Simulation summary

At the DFT-r2SCAN level, a (10$\bar{1}$2)-oriented HfMgB$_{4}$ surface (P6/mmm) (remark: on (10−12), nearest to B) shows a kinetic barrier to dissociative adsorption of N$_{2}$ gas with the r2SCAN meta-GGA of 0.29 eV.

At the DFT-r2SCAN level, the (201) surface of Ti6AlSb (Pm-3) shows a surface formation energy of 1.74 J m-2.

According to DFT-r2SCAN, SmNaO$_{2}$ (I4$_{1}$/amd) has an E$_{f}$ of -2.95 eV per atom.

According to DFT-r2SCAN, a (110)-oriented Rh$_{2}$Ru$_{3}$FeTi$_{2}$B$_{2}$ surface (Pbam) (slab: large) has a ΔE_H* (r2SCAN) of -0.957 eV.

At the r2SCAN+rVV10 level, Al(SO4)F (P-1) shows an E$_{f}$ of -2.43 eV per atom.

At the DFT-r2SCAN level, tyrrellite (Co$_{2}$CuSe$_{4}$) shows an E$_{f}$ of -0.36 eV per atom.

According to r2SCAN+rVV10, BaSrIr (P21/m) has an E$_{f}$ of -0.19 eV per atom.

According to a hydrogen-like model (on r2SCAN's band mass), Li incorporated on the Zn sublattice (Li$_{Zn}$) in Zn$_{8}$Se$_{7}$S (F$\bar{4}$3m) (remark: a hydrogen-like estimate) has an energy of the defect's acceptor level (E$_{VBM}$ = 0) of 0.12 eV and a deepest defect level measured from the nearest band edge of 0.12 eV.